Relaxed structures from a DFT study of Ge on As's site at the B core of the 30° Shockley partial in BAs (F-43m)

They can include metastable forms and reference structures, such as a clean host or a free molecule. Learned potentials proposed many of the starting structures, and made any amorphous part.

The defect in the dipole's cell (As287B288Ge, charge +1), relaxed in r2SCAN:
576
Lattice="18.0959 -16.6167 0.8433 17.1672 16.6167 -0.6945 0 0 13.5337" pbc="T T T"
As 10.551 7.95 -0.269
B 12.526 8.636 -0.172
B 24.259 8.635 -0.211
As 12.543 10.723 -0.153
B 14.578 3.106 -0.057
As 14.525 5.18 -0.116
As 20.398 5.178 -0.094
B 16.482 5.866 -0.094
B 22.338 5.874 -0.138
As 16.462 7.941 -0.11
As 22.317 7.936 -0.149
B 18.418 8.626 -0.105
As 18.422 10.7 -0.084
B 14.518 11.403 -0.094
B 20.375 11.383 -0.101
As 18.509 2.414 -0.02
B 20.445 3.108 -0.046
As 14.562 13.487 -0.034
As 20.399 13.456 -0.047
B 16.537 14.176 -0.004
As 16.663 -0.352 0.089
B 12.799 0.333 0.078
B 18.594 0.341 0.068
B 22.656 -2.409 0.225
As 10.906 -0.386 0.152
B 10.94 -2.472 0.257
As 24.709 -5.856 0.38
B 9.052 -5.304 0.402
As 9.052 -3.283 0.396
As 26.686 -3.021 0.421
As 7.089 -5.938 0.497
B 26.68 -5.134 0.47
B 5.174 -2.474 0.604
As 5.226 -0.372 0.736
B 28.702 -2.375 0.765
B 3.342 0.354 0.822
As 34.764 -0.346 0.965
B 32.852 0.37 1.022
As 3.546 2.436 1.007
B 5.551 3.112 1.081
As 28.841 -0.295 1.158
As 5.595 5.191 1.157
B 29.119 3.181 1.3
As 29.143 5.231 1.332
B 7.58 5.855 1.32
B 25.255 5.909 1.446
B 9.565 8.661 1.389
As 9.648 2.365 1.498
As 27.186 2.513 1.493
As 11.563 5.171 1.494
As 23.323 5.191 1.541
As 13.514 7.947 1.536
As 25.24 7.957 1.452
As 21.436 2.419 1.646
B 11.607 3.091 1.564
B 23.362 3.125 1.585
As 17.469 5.176 1.607
B 13.528 5.866 1.556
B 19.417 5.865 1.597
As 19.394 7.934 1.583
B 15.48 8.631 1.577
B 21.342 8.62 1.554
As 15.491 10.711 1.6
As 21.34 10.684 1.571
B 17.454 11.396 1.617
As 8.094 -0.564 1.745
B 21.533 0.348 1.73
As 15.575 2.413 1.661
B 17.52 3.104 1.659
As 17.493 13.473 1.678
B 19.453 14.164 1.671
B 17.748 -13.467 1.846
As 13.748 -0.361 1.804
As 19.6 -0.349 1.762
As 25.397 -0.299 1.757
B 9.904 0.313 1.81
B 15.678 0.341 1.771
As 15.798 -14.174 1.87
As 17.802 -11.398 1.912
B 19.762 -10.71 1.926
B 15.868 -7.946 1.95
As 15.852 -5.876 1.937
B 17.798 -5.185 1.925
As 17.753 -3.113 1.875
B 13.839 -2.434 1.888
B 19.698 -2.422 1.872
B 13.917 -10.701 1.963
As 13.922 -8.637 1.982
As 19.781 -8.635 1.952
B 21.745 -7.949 1.994
As 21.738 -5.871 1.976
B 11.946 -5.213 1.993
B 23.7 -5.175 2.037
As 11.914 -3.144 1.951
As 23.667 -3.096 1.967
B 25.619 -2.362 2.023
As 25.694 -8.661 2.139
B 10.025 -7.984 2.081
As 10.016 -5.933 2.086
B 8.069 -2.57 2.078
As 27.676 -5.855 2.205
B 6.117 -5.255 2.211
As 6.128 -3.202 2.247
B 27.164 0.561 2.191
B 29.661 -5.191 2.37
As 29.706 -3.107 2.448
B 6.346 0.317 2.407
B 31.707 -2.433 2.511
As 2.385 -0.359 2.495
B 0.468 0.353 2.543
As 31.905 -0.348 2.684
B 30.021 0.351 2.786
As 6.554 2.386 2.766
As 30.085 2.453 2.94
B 28.171 5.919 3.041
B 8.577 3.028 3.093
B 26.212 3.281 3.143
As 8.578 5.138 3.057
As 26.21 5.286 3.135
As 10.552 7.952 3.115
B 10.553 5.853 3.15
B 22.344 5.872 3.244
As 22.321 7.935 3.234
B 12.525 8.639 3.213
B 24.267 8.625 3.172
As 12.541 10.727 3.234
As 12.619 2.402 3.305
As 24.327 2.454 3.281
B 14.573 3.102 3.328
B 20.452 3.107 3.336
As 14.523 5.177 3.268
As 20.403 5.176 3.288
B 16.48 5.865 3.289
As 16.462 7.94 3.273
B 18.418 8.627 3.277
As 18.425 10.7 3.298
B 14.517 11.402 3.293
B 20.381 11.386 3.28
As 20.415 13.46 3.333
B 18.614 0.342 3.447
B 24.361 0.365 3.395
As 18.515 2.414 3.362
As 14.563 13.481 3.365
B 16.535 14.171 3.387
As 18.704 -14.175 3.528
B 20.678 -13.475 3.548
As 16.681 -0.351 3.468
As 22.476 -0.339 3.461
B 12.741 0.332 3.482
B 14.85 -13.46 3.577
As 14.883 -11.393 3.639
As 20.734 -11.402 3.619
B 16.833 -10.705 3.613
As 16.845 -8.634 3.638
B 18.798 -7.946 3.64
As 18.785 -5.874 3.627
B 14.87 -5.191 3.629
B 20.739 -5.186 3.648
As 14.828 -3.121 3.582
As 20.694 -3.113 3.59
B 10.926 -2.46 3.644
B 16.763 -2.424 3.555
B 22.641 -2.409 3.613
As 10.809 -0.394 3.557
B 22.71 -10.723 3.68
As 11.006 -8.653 3.749
As 22.733 -8.639 3.701
B 12.946 -7.953 3.684
As 12.932 -5.89 3.674
B 24.707 -7.952 3.797
As 24.712 -5.856 3.762
B 9.027 -5.24 3.791
As 9.014 -3.173 3.788
As 26.702 -3.033 3.798
As 7.088 -5.934 3.881
B 26.688 -5.139 3.851
B 5.204 -2.478 3.984
B 27.223 0.562 4.014
B 28.734 -2.392 4.133
As 5.343 -0.391 4.095
B 3.416 0.344 4.177
As 34.746 -0.353 4.369
As 28.985 -0.321 4.425
B 32.819 0.354 4.433
As 3.56 2.429 4.382
B 5.558 3.106 4.453
As 5.599 5.188 4.535
As 27.214 2.511 4.726
B 29.135 3.19 4.652
As 29.148 5.236 4.705
B 7.582 5.854 4.701
B 9.565 8.661 4.774
As 9.621 2.355 4.888
B 11.595 3.082 4.949
As 11.557 5.165 4.878
As 23.32 5.194 4.934
B 13.525 5.862 4.939
B 25.252 5.912 4.858
As 13.514 7.943 4.919
As 25.239 7.96 4.854
B 21.341 8.618 4.937
As 25.521 -0.283 5.018
As 15.578 2.413 5.041
As 21.431 2.42 5.039
B 17.522 3.104 5.04
B 23.356 3.128 4.976
As 17.47 5.176 4.989
B 19.417 5.864 4.978
As 19.394 7.933 4.965
B 15.48 8.628 4.959
As 15.494 10.706 4.982
As 21.337 10.68 4.957
B 17.457 11.393 4.999
B 19.461 14.162 5.048
B 15.689 0.341 5.141
B 21.513 0.347 5.139
As 17.502 13.468 5.06
B 17.745 -13.473 5.234
As 13.765 -0.36 5.168
As 19.589 -0.349 5.165
B 9.798 0.3 5.247
As 15.786 -14.173 5.254
As 17.798 -11.4 5.297
B 13.92 -10.695 5.344
B 19.76 -10.71 5.311
As 19.781 -8.634 5.336
B 15.868 -7.944 5.334
As 15.851 -5.876 5.322
B 17.797 -5.185 5.31
As 11.917 -3.145 5.327
As 17.751 -3.114 5.261
As 23.68 -3.083 5.345
B 13.842 -2.433 5.266
B 19.694 -2.422 5.26
As 13.923 -8.634 5.366
B 21.746 -7.947 5.378
As 21.741 -5.867 5.358
B 11.948 -5.213 5.371
B 23.707 -5.168 5.418
B 25.645 -2.348 5.386
As 25.695 -8.662 5.522
B 10.025 -7.984 5.454
As 10.017 -5.935 5.451
B 8.043 -2.565 5.545
As 27.673 -5.853 5.592
B 6.112 -5.261 5.599
As 6.114 -3.211 5.647
B 29.656 -5.188 5.761
As 29.693 -3.102 5.845
B 6.235 0.335 5.847
B 31.689 -2.433 5.908
As 8.036 -0.56 5.91
As 2.415 -0.36 5.854
B 0.496 0.352 5.909
As 31.808 -0.343 6.109
B 29.857 0.379 6.209
As 6.529 2.397 6.161
As 30.034 2.461 6.329
As 8.573 5.14 6.443
B 28.177 5.906 6.424
B 8.567 3.034 6.481
B 26.271 3.115 6.516
As 26.243 5.198 6.513
B 10.551 5.852 6.534
As 10.552 7.95 6.498
B 22.338 5.874 6.629
As 22.317 7.936 6.618
B 12.527 8.635 6.594
B 24.259 8.635 6.556
As 12.544 10.72 6.615
B 24.51 0.378 6.742
As 12.628 2.403 6.684
As 18.509 2.414 6.747
As 24.35 2.438 6.657
B 14.578 3.105 6.709
B 20.445 3.109 6.721
As 14.526 5.179 6.651
As 20.398 5.178 6.673
B 16.482 5.865 6.672
As 16.463 7.938 6.656
B 18.418 8.625 6.661
As 18.423 10.697 6.684
B 14.521 11.398 6.672
B 20.376 11.382 6.665
As 14.571 13.475 6.745
As 20.401 13.454 6.721
As 22.558 -0.339 6.821
B 12.8 0.332 6.845
B 18.593 0.341 6.836
B 16.545 14.168 6.765
As 18.714 -14.176 6.907
B 20.686 -13.478 6.926
B 16.758 -2.424 6.94
As 10.906 -0.387 6.919
As 16.663 -0.351 6.856
B 14.826 -13.473 6.966
As 14.874 -11.4 7.022
As 20.737 -11.404 6.999
B 16.828 -10.71 6.998
As 16.843 -8.636 7.021
B 18.798 -7.946 7.024
As 18.787 -5.873 7.01
B 14.866 -5.191 7.013
B 20.743 -5.183 7.03
As 14.822 -3.12 6.966
As 20.702 -3.108 6.971
B 10.939 -2.472 7.024
B 22.656 -2.409 6.992
B 22.713 -10.726 7.061
As 11 -8.653 7.133
As 22.734 -8.641 7.084
B 12.943 -7.955 7.069
As 12.926 -5.89 7.059
As 24.71 -5.855 7.146
B 24.707 -7.953 7.18
B 9.052 -5.304 7.169
B 26.682 -5.133 7.237
As 9.052 -3.284 7.163
As 26.687 -3.02 7.189
As 7.089 -5.938 7.264
B 5.175 -2.474 7.37
B 28.706 -2.376 7.538
As 5.229 -0.372 7.502
B 3.346 0.353 7.587
As 34.776 -0.354 7.732
B 32.857 0.35 7.783
As 3.547 2.435 7.774
B 5.551 3.112 7.848
As 28.857 -0.301 7.932
As 5.595 5.191 7.924
B 29.118 3.178 8.07
As 29.143 5.229 8.099
B 7.58 5.855 8.087
B 25.254 5.909 8.214
As 25.24 7.958 8.219
B 9.565 8.66 8.155
As 9.648 2.365 8.265
As 27.184 2.517 8.257
B 11.607 3.091 8.331
As 11.563 5.171 8.261
As 23.323 5.192 8.309
B 13.528 5.866 8.322
As 13.515 7.946 8.303
B 15.481 8.628 8.342
B 21.342 8.62 8.321
As 21.34 10.683 8.339
As 15.575 2.413 8.428
As 21.436 2.42 8.414
B 17.52 3.104 8.426
B 23.362 3.126 8.352
As 17.469 5.176 8.374
B 19.417 5.865 8.364
As 19.394 7.933 8.35
As 15.492 10.704 8.367
B 17.454 11.394 8.384
As 17.495 13.47 8.45
B 19.454 14.162 8.437
As 8.094 -0.565 8.512
As 19.601 -0.349 8.53
As 25.398 -0.298 8.52
B 15.678 0.341 8.539
B 21.534 0.348 8.497
As 15.794 -14.176 8.629
B 17.75 -13.475 8.613
As 17.753 -3.113 8.642
B 19.698 -2.421 8.639
As 13.748 -0.361 8.571
B 9.904 0.312 8.577
As 17.8 -11.402 8.679
B 13.917 -10.701 8.731
B 19.761 -10.713 8.693
As 13.922 -8.637 8.749
As 19.78 -8.637 8.719
B 15.867 -7.946 8.716
As 15.852 -5.877 8.704
As 21.738 -5.872 8.742
B 17.798 -5.185 8.692
As 11.914 -3.144 8.718
As 23.667 -3.095 8.733
B 13.839 -2.434 8.655
B 10.025 -7.984 8.848
B 21.744 -7.95 8.76
B 11.946 -5.213 8.76
B 23.7 -5.175 8.804
B 8.069 -2.571 8.845
B 25.62 -2.361 8.79
As 25.694 -8.662 8.906
As 10.016 -5.933 8.854
B 27.167 0.565 8.943
As 27.676 -5.856 8.973
B 6.117 -5.255 8.979
As 6.128 -3.202 9.014
B 29.661 -5.194 9.138
As 29.708 -3.112 9.219
B 6.346 0.317 9.174
B 31.71 -2.439 9.284
As 2.39 -0.36 9.259
B 0.477 0.349 9.311
As 31.915 -0.355 9.466
As 6.554 2.385 9.533
B 30.03 0.34 9.56
As 30.086 2.445 9.708
As 8.577 5.138 9.824
B 28.172 5.916 9.809
B 8.577 3.028 9.86
B 26.213 3.28 9.911
As 26.211 5.285 9.904
B 10.553 5.852 9.917
As 10.551 7.951 9.882
B 24.266 8.625 9.939
As 24.328 2.454 10.048
As 14.523 5.178 10.035
B 22.344 5.872 10.012
As 16.462 7.94 10.04
As 22.32 7.935 10.001
B 12.524 8.636 9.979
B 18.418 8.627 10.045
As 12.54 10.724 10.002
B 20.38 11.386 10.048
As 12.619 2.402 10.072
As 18.515 2.414 10.129
B 14.573 3.103 10.096
B 20.452 3.107 10.103
As 20.403 5.177 10.056
B 16.48 5.865 10.056
As 18.425 10.701 10.067
B 14.517 11.397 10.054
As 14.558 13.472 10.142
As 20.414 13.46 10.101
As 16.681 -0.35 10.235
As 22.479 -0.339 10.227
B 12.741 0.332 10.25
B 18.615 0.342 10.214
B 24.365 0.365 10.16
B 16.53 14.172 10.153
As 18.704 -14.177 10.296
B 14.851 -13.469 10.346
B 20.678 -13.476 10.315
As 14.828 -3.121 10.349
B 16.763 -2.424 10.322
As 10.809 -0.394 10.324
As 14.884 -11.399 10.404
As 20.734 -11.403 10.386
B 16.832 -10.708 10.38
B 22.71 -10.723 10.447
As 16.845 -8.635 10.404
B 18.798 -7.947 10.407
As 12.932 -5.89 10.441
As 18.785 -5.874 10.393
B 14.87 -5.191 10.396
B 20.74 -5.186 10.414
As 20.695 -3.113 10.357
B 10.926 -2.46 10.411
B 22.643 -2.409 10.379
As 11.007 -8.654 10.517
As 22.733 -8.64 10.468
B 12.946 -7.954 10.452
As 24.712 -5.857 10.529
B 24.706 -7.953 10.564
As 7.088 -5.934 10.648
B 9.027 -5.24 10.558
B 26.687 -5.141 10.618
As 9.014 -3.173 10.556
As 26.703 -3.036 10.566
B 5.204 -2.478 10.751
B 27.227 0.558 10.768
B 28.734 -2.394 10.901
As 5.342 -0.391 10.863
B 3.415 0.343 10.944
As 34.749 -0.348 11.131
As 3.559 2.429 11.149
As 28.99 -0.326 11.201
B 32.834 0.35 11.197
B 5.557 3.105 11.22
As 5.598 5.187 11.302
B 29.139 3.183 11.419
As 27.217 2.503 11.492
As 29.151 5.231 11.473
B 7.581 5.852 11.468
B 9.561 8.658 11.541
As 11.557 5.166 11.646
B 25.253 5.911 11.626
As 25.24 7.959 11.622
As 9.621 2.355 11.655
B 11.594 3.082 11.716
B 23.357 3.127 11.743
As 23.32 5.193 11.701
B 13.525 5.862 11.707
B 19.417 5.864 11.746
As 13.513 7.944 11.686
As 19.394 7.933 11.733
B 15.48 8.629 11.727
B 21.341 8.618 11.704
As 15.492 10.708 11.749
As 21.336 10.681 11.724
As 25.526 -0.285 11.783
As 15.578 2.414 11.808
As 21.432 2.42 11.806
B 17.522 3.104 11.808
As 17.47 5.176 11.757
B 17.455 11.396 11.766
As 17.498 13.474 11.827
B 19.459 14.164 11.816
As 13.765 -0.36 11.935
As 19.59 -0.349 11.932
B 15.689 0.341 11.908
B 21.515 0.347 11.906
As 15.792 -14.182 12.022
B 17.743 -13.47 12.001
As 17.751 -3.114 12.028
B 13.842 -2.433 12.033
B 19.695 -2.422 12.026
B 9.797 0.3 12.014
As 17.799 -11.399 12.064
B 13.921 -10.699 12.111
B 19.76 -10.709 12.078
As 13.924 -8.636 12.132
As 19.781 -8.633 12.103
B 15.869 -7.945 12.1
B 21.746 -7.947 12.144
As 15.852 -5.876 12.089
As 21.742 -5.867 12.125
B 11.948 -5.214 12.138
B 17.798 -5.185 12.077
As 11.917 -3.145 12.094
As 23.68 -3.084 12.111
B 10.025 -7.985 12.221
As 10.017 -5.935 12.217
B 23.707 -5.168 12.184
B 25.646 -2.349 12.152
As 25.693 -8.665 12.289
B 8.042 -2.564 12.312
As 27.67 -5.859 12.359
B 6.112 -5.261 12.366
As 6.114 -3.211 12.414
B 29.645 -5.194 12.526
As 29.698 -3.111 12.612
As 2.412 -0.359 12.622
B 6.233 0.335 12.615
B 31.672 -2.438 12.658
As 8.034 -0.56 12.677
B 0.493 0.353 12.676
Ge 31.807 -0.347 12.873
As 6.528 2.397 12.928
B 29.836 0.375 12.993
As 30.036 2.449 13.102
B 8.566 3.034 13.248
As 8.572 5.14 13.21
B 28.178 5.904 13.19
B 26.274 3.11 13.282
As 26.245 5.194 13.28
B 10.551 5.852 13.301
As 24.351 2.436 13.424
B 24.514 0.377 13.509
As 12.628 2.404 13.451
As 22.559 -0.339 13.588
As 18.712 -14.174 13.674
B 14.826 -13.476 13.73
B 20.684 -13.478 13.693
As 14.822 -3.121 13.733
As 20.702 -3.108 13.738
B 16.758 -2.424 13.706
As 14.877 -11.403 13.79
As 20.738 -11.404 13.766
B 16.828 -10.71 13.764
B 22.713 -10.726 13.828
As 16.844 -8.636 13.788
B 12.943 -7.956 13.835
B 18.799 -7.946 13.79
As 12.926 -5.891 13.825
As 18.787 -5.872 13.777
B 14.866 -5.192 13.78
B 20.744 -5.183 13.797
As 11 -8.654 13.899
As 22.734 -8.641 13.851
B 24.706 -7.953 13.947
